DFT results

Task: estimate the r2SCAN+U result for K2LiVF6 (space group Fm-3m).
Answer: volume per atom 12.8 A^3/atom